rev-vdW-DF2 run on SiClI2 on the Si-terminated C49-TiSi2(021) surface (a < c < b) (remark: the surface itself rearranges; an adsorbate has partly split) finished: net adsorbate charge (Bader partitioning of the electron density) = -0.76 e, adsorbate-induced work function change, one adsorbate per 1.36 nm² = -0.29 eV, largest harmonic frequency of the adsorbed species = 489 cm-1